* Pm-3n V3Sb (110)/Pm-3m ScRh3 (110) junction: r2SCAN+rVV10 ideal work of separation 6.39 J/m², minimum interfacial distance 2.25 Å, contact potential difference Φ(V3Sb) − Φ(ScRh3) -0.591 eV
* R-3m KYS2 (10-11)/I-42d copper gallium sulfide (110) junction: r2SCAN+rVV10 ideal work of separation 0.380 J/m², minimum interfacial distance 2.28 Å, dipole potential step across the interface -1.41 eV
* P6_3/mmc dysprosium (0001)/I-42m V3S (110) junction: r2SCAN+rVV10 ideal work of separation 2.98 J/m², minimum interfacial distance 2.71 Å, contact potential difference Φ(Dy) − Φ(V3S) -0.244 eV
* I4/mmm La2BiO2 (101)/Fm-3m copper (100) junction: r2SCAN+rVV10 ideal work of separation 1.68 J/m², minimum interfacial distance 2.57 Å, contact potential difference Φ(La2BiO2) − Φ(Cu) -1.30 eV
* P-4m2 Ga2AsP (100) [zincblende (110)]/P6_3mc aluminum nitride (11-20) junction: r2SCAN+rVV10 ideal work of separation 1.25 J/m², minimum interfacial distance 1.82 Å, dipole potential step across the interface 0.969 eV
* R-3m RbTmO2(10-14) on P42/mnm GeO2(110): r2SCAN+rVV10 ideal work of separation 1.21 J/m², minimum interfacial distance 1.76 Å, dipole potential step across the interface -3.56 eV
* P4/nmm barium hydride chloride (001)/I-42d copper gallium sulfide (110) junction: r2SCAN+rVV10 ideal work of separation 0.299 J/m², minimum interfacial distance 2.35 Å, dipole potential step across the interface -0.864 eV
* Ia-3 magnesium phosphide (110)/F-43m zinc selenide (110) junction: r2SCAN+rVV10 ideal work of separation 0.612 J/m², minimum interfacial distance 2.32 Å, dipole potential step across the interface -0.592 eV
* P2_1/m hafnium trisulfide (001)/Pbam red lead (100) junction: r2SCAN+rVV10 ideal work of separation 0.335 J/m², minimum interfacial distance 3.06 Å, dipole potential step across the interface -0.0573 eV
* P6_3/mmc Mo2GaC (0001)/I-42d magnesium germanium phosphide (110) junction: r2SCAN+rVV10 (remark: this method failed a lab check: work of separation) ideal work of separation 3.44 J/m²
* P4/nmm PrSF (001)/F-43m gallium nitride (100) junction: r2SCAN+rVV10 ideal work of separation 2.10 J/m², minimum interfacial distance 1.68 Å, dipole potential step across the interface -2.33 eV
* Im-3m sodium (100)/Pm-3m NdHg (100) junction: r2SCAN+rVV10 ideal work of separation 1.14 J/m², minimum interfacial distance 3.04 Å, contact potential difference Φ(Na) − Φ(NdHg) -1.54 eV